DFT results

Er2NiAs2 in P63/mmc by r2SCAN + spin-orbit coupling (remark: The undoped crystal's own electrons and holes change the coefficient by 10 μV/K or more up to 10²¹ per cm³ at 300 K, up to 10²¹ at 600 K and up to 10²¹ at 900 K, and the second set's often at heavier doping and lower temperature too. Those values, of which some even have their sign reversed, hang on the overlap, and on giving electrons and holes the same relaxation time. r2SCAN can close a real gap. In the DFT code and without spin-orbit coupling, HSE06 gives these bands no gap) → undoped Seebeck coefficient with scattering by density of states (300 K) 13 μV/K, undoped Seebeck coefficient with scattering by density of states (600 K) 14 μV/K, undoped Seebeck coefficient with scattering by density of states (900 K) 13 μV/K
AgCdInSe3 in Cm by HSE06 + spin-orbit coupling → undoped Seebeck coefficient with scattering by density of states (600 K) -573 μV/K, undoped Seebeck coefficient with scattering by density of states (900 K) -375 μV/K
Ag$_{3}$YS$_{3}$ in R-3, rhombohedral by r2SCAN + spin-orbit coupling → undoped Seebeck coefficient with scattering by density of states (900 K) -851 μV/K
Hg$_{2}$MgSe$_{3}$ in Imm2, orthorhombic by r2SCAN + spin-orbit coupling (remark: The undoped crystal's own electrons and holes change the coefficient by 10 μV/K or more up to 10¹⁸ per cm³ at 600 K and up to 10¹⁹ at 900 K, and the second set's often at heavier doping and lower temperature too. Those values, of which some even have their sign reversed, hang on the gap, and on giving electrons and holes the same relaxation time. r2SCAN usually makes a gap too narrow. HSE06 gives these bands a gap of 0.88 eV) → undoped Seebeck coefficient with scattering by density of states (300 K) -747 μV/K, undoped Seebeck coefficient with scattering by density of states (600 K) -355 μV/K, undoped Seebeck coefficient with scattering by density of states (900 K) -226 μV/K
Ca2Sb2O7 in Fd-3m by r2SCAN + spin-orbit coupling (remark: The undoped crystal's own electrons and holes change the coefficient by 10 μV/K or more up to 10¹⁹ per cm³ at 600 K and up to 10²⁰ at 900 K, and the second set's often at heavier doping and lower temperature too. Those values, of which some even have their sign reversed, hang on the gap, and on giving electrons and holes the same relaxation time. r2SCAN usually makes a gap too narrow. HSE06 gives these bands a gap of 1.44 eV) → undoped Seebeck coefficient with scattering by density of states (600 K) -428 μV/K, undoped Seebeck coefficient with scattering by density of states (900 K) -276 μV/K
SrNi2S4 in P21/m by r2SCAN + spin-orbit coupling (remark: The undoped crystal's own electrons and holes change the coefficient by 10 μV/K or more up to 10¹⁹ per cm³ at 600 K and up to 10²⁰ at 900 K, and the second set's often at heavier doping and lower temperature too. Those values, of which some even have their sign reversed, hang on the gap, and on giving electrons and holes the same relaxation time. r2SCAN usually makes a gap too narrow) → undoped Seebeck coefficient with scattering by density of states (600 K) -598 μV/K, undoped Seebeck coefficient with scattering by density of states (900 K) -402 μV/K
LiP$_{5}$ in Pna2$_{1}$, orthorhombic by HSE06 + spin-orbit coupling → undoped Seebeck coefficient with scattering by density of states (900 K) -557 μV/K
HfSeS in P3m1, trigonal by r2SCAN + spin-orbit coupling (remark: The undoped crystal's own electrons and holes change the coefficient by 10 μV/K or more up to 10¹⁸ per cm³ at 900 K, and the second set's often at heavier doping and lower temperature too. Those values hang on the gap, and on giving electrons and holes the same relaxation time. r2SCAN usually makes a gap too narrow. HSE06 gives these bands a gap of 1.28 eV) → undoped Seebeck coefficient with scattering by density of states (600 K) 592 μV/K, undoped Seebeck coefficient with scattering by density of states (900 K) 355 μV/K
PtGeSeS$_{2}$ in C2/m, monoclinic by r2SCAN + spin-orbit coupling (remark: The undoped crystal's own electrons and holes change the coefficient by 10 μV/K or more up to 10¹⁸ per cm³ at 900 K, and the second set's often at heavier doping and lower temperature too. Those values hang on the gap, and on giving electrons and holes the same relaxation time. r2SCAN usually makes a gap too narrow. HSE06 gives these bands a gap of 1.72 eV) → undoped Seebeck coefficient with scattering by density of states (600 K) -800 μV/K, undoped Seebeck coefficient with scattering by density of states (900 K) -563 μV/K
TiZr$_{3}$S$_{8}$ in R-3m, rhombohedral by HSE06 + spin-orbit coupling → undoped Seebeck coefficient with scattering by density of states (900 K) -299 μV/K
NbBaO$_{3}$ in P6$_{3}$/mmc, hexagonal by r2SCAN + spin-orbit coupling (remark: The undoped crystal's own electrons and holes change the coefficient by 10 μV/K or more up to 10¹⁹ per cm³ at 300 K, up to 10²⁰ at 600 K and up to 10²⁰ at 900 K, and the second set's often at heavier doping and lower temperature too. Those values hang on the gap, and on giving electrons and holes the same relaxation time. r2SCAN usually makes a gap too narrow. HSE06 gives these bands a gap of 0.84 eV) → undoped Seebeck coefficient with scattering by density of states (300 K) 42 μV/K, undoped Seebeck coefficient with scattering by density of states (600 K) 49 μV/K, undoped Seebeck coefficient with scattering by density of states (900 K) 49 μV/K
Cd$_{4}$Te$_{3}$Se in R3m, rhombohedral by HSE06 + spin-orbit coupling → undoped Seebeck coefficient with scattering by density of states (600 K) -760 μV/K, undoped Seebeck coefficient with scattering by density of states (900 K) -518 μV/K
PtSe$_{4}$ in P2$_{1}$/c, monoclinic by r2SCAN + spin-orbit coupling (remark: The undoped crystal's own electrons and holes change the coefficient by 10 μV/K or more up to 10²¹ per cm³ at 300 K, up to 10²¹ at 600 K and up to 10²¹ at 900 K, and the second set's often at heavier doping and lower temperature too. Those values, of which some even have their sign reversed, hang on the overlap, and on giving electrons and holes the same relaxation time. r2SCAN can close a real gap. HSE06 gives these bands no gap) → undoped Seebeck coefficient with scattering by density of states (300 K) 16 μV/K, undoped Seebeck coefficient with scattering by density of states (600 K) 23 μV/K, undoped Seebeck coefficient with scattering by density of states (900 K) 24 μV/K
NbCu$_{2}$AgSe$_{4}$ in P-42m, tetragonal by HSE06 + spin-orbit coupling → undoped Seebeck coefficient with scattering by density of states (900 K) 190 μV/K
VAg$_{3}$Se$_{2}$S$_{2}$ in Cmm2, orthorhombic by r2SCAN + spin-orbit coupling (remark: The undoped crystal's own electrons and holes change the coefficient by 10 μV/K or more up to 10¹⁸ per cm³ at 600 K and up to 10¹⁹ at 900 K, and the second set's often at heavier doping and lower temperature too. Those values hang on the gap, and on giving electrons and holes the same relaxation time. r2SCAN usually makes a gap too narrow. HSE06 gives these bands a gap of 1.57 eV) → undoped Seebeck coefficient with scattering by density of states (600 K) 650 μV/K, undoped Seebeck coefficient with scattering by density of states (900 K) 455 μV/K
Bi$_{4}$Te$_{5}$Se in C2/m, monoclinic by r2SCAN + spin-orbit coupling (remark: The undoped crystal's own electrons and holes change the coefficient by 10 μV/K or more up to 10²¹ per cm³ at 300 K, up to 10²¹ at 600 K and up to 10²¹ at 900 K, and the second set's often at heavier doping and lower temperature too. Those values, of which some even have their sign reversed, hang on the overlap, and on giving electrons and holes the same relaxation time. r2SCAN can close a real gap. HSE06 gives these bands no gap) → undoped Seebeck coefficient with scattering by density of states (300 K) -67 μV/K, undoped Seebeck coefficient with scattering by density of states (600 K) -79 μV/K, undoped Seebeck coefficient with scattering by density of states (900 K) -82 μV/K
NaSb in P21/c by r2SCAN + spin-orbit coupling (remark: The undoped crystal's own electrons and holes change the coefficient by 10 μV/K or more up to 10¹⁸ per cm³ at 600 K and up to 10¹⁹ at 900 K, and the second set's often at heavier doping and lower temperature too. Those values, of which some even have their sign reversed, hang on the gap, and on giving electrons and holes the same relaxation time. r2SCAN usually makes a gap too narrow. HSE06 gives these bands a gap of 0.89 eV) → undoped Seebeck coefficient with scattering by density of states (600 K) -521 μV/K, undoped Seebeck coefficient with scattering by density of states (900 K) -342 μV/K
Sc$_{5}$YN$_{6}$ in C2/m, monoclinic by r2SCAN + spin-orbit coupling (remark: The undoped crystal's own electrons and holes change the coefficient by 10 μV/K or more up to 10¹⁹ per cm³ at 600 K and up to 10²⁰ at 900 K, and the second set's often at heavier doping and lower temperature too. Those values, of which some even have their sign reversed, hang on the gap, and on giving electrons and holes the same relaxation time. r2SCAN usually makes a gap too narrow. HSE06 gives these bands a gap of 0.94 eV) → undoped Seebeck coefficient with scattering by density of states (300 K) -352 μV/K, undoped Seebeck coefficient with scattering by density of states (600 K) -216 μV/K, undoped Seebeck coefficient with scattering by density of states (900 K) -165 μV/K
4H-SnSe$_{2}$ by HSE06 + spin-orbit coupling → undoped Seebeck coefficient with scattering by density of states (600 K) -866 μV/K, undoped Seebeck coefficient with scattering by density of states (900 K) -597 μV/K
CdSbP in C2, monoclinic by r2SCAN + spin-orbit coupling (remark: The undoped crystal's own electrons and holes change the coefficient by 10 μV/K or more up to 10¹⁸ per cm³ at 600 K and up to 10¹⁹ at 900 K, and the second set's often at heavier doping and lower temperature too. Those values hang on the gap, and on giving electrons and holes the same relaxation time. r2SCAN usually makes a gap too narrow. HSE06 gives these bands a gap of 0.69 eV) → undoped Seebeck coefficient with scattering by density of states (300 K) -285 μV/K, undoped Seebeck coefficient with scattering by density of states (600 K) -256 μV/K, undoped Seebeck coefficient with scattering by density of states (900 K) -220 μV/K
GaCaN in P4/nmm, tetragonal by r2SCAN + spin-orbit coupling (remark: The undoped crystal's own electrons and holes change the coefficient by 10 μV/K or more up to 10²¹ per cm³ at 300 K, up to 10²¹ at 600 K and up to 10²¹ at 900 K, and the second set's often at heavier doping and lower temperature too. Those values, of which some even have their sign reversed, hang on the overlap, and on giving electrons and holes the same relaxation time. r2SCAN can close a real gap. HSE06 gives these bands no gap) → undoped Seebeck coefficient with scattering by density of states (300 K) -7 μV/K, undoped Seebeck coefficient with scattering by density of states (600 K) -13 μV/K, undoped Seebeck coefficient with scattering by density of states (900 K) -17 μV/K
Ga$_{4}$GeSb$_{2}$Te in I-42m, tetragonal by r2SCAN + spin-orbit coupling (remark: The undoped crystal's own electrons and holes change the coefficient by 10 μV/K or more up to 10¹⁸ per cm³ at 600 K and up to 10¹⁹ at 900 K, and the second set's often at heavier doping and lower temperature too. Those values, of which some even have their sign reversed, hang on the gap, and on giving electrons and holes the same relaxation time. r2SCAN usually makes a gap too narrow. HSE06 gives these bands a gap of 0.74 eV) → undoped Seebeck coefficient with scattering by density of states (300 K) -455 μV/K, undoped Seebeck coefficient with scattering by density of states (600 K) -272 μV/K, undoped Seebeck coefficient with scattering by density of states (900 K) -198 μV/K
HfInCuS$_{4}$ in Imma, orthorhombic by r2SCAN + spin-orbit coupling (remark: The undoped crystal's own electrons and holes change the coefficient by 10 μV/K or more up to 10¹⁸ per cm³ at 600 K and up to 10¹⁹ at 900 K, and the second set's often at heavier doping and lower temperature too. Those values, of which some even have their sign reversed, hang on the gap, and on giving electrons and holes the same relaxation time. r2SCAN usually makes a gap too narrow. HSE06 gives these bands a gap of 1.29 eV) → undoped Seebeck coefficient with scattering by density of states (300 K) -842 μV/K, undoped Seebeck coefficient with scattering by density of states (600 K) -460 μV/K, undoped Seebeck coefficient with scattering by density of states (900 K) -308 μV/K
AgCa$_{2}$Si$_{3}$ in Fmmm, orthorhombic by r2SCAN + spin-orbit coupling (remark: The undoped crystal's own electrons and holes change the coefficient by 10 μV/K or more up to 10²¹ per cm³ at 300 K, up to 10²¹ at 600 K and up to 10²¹ at 900 K, and the second set's often at heavier doping and lower temperature too. Those values, of which some even have their sign reversed, hang on the overlap, and on giving electrons and holes the same relaxation time. r2SCAN can close a real gap. HSE06 gives these bands no gap) → undoped Seebeck coefficient with scattering by density of states (300 K) -5 μV/K, undoped Seebeck coefficient with scattering by density of states (600 K) -6 μV/K, undoped Seebeck coefficient with scattering by density of states (900 K) -8 μV/K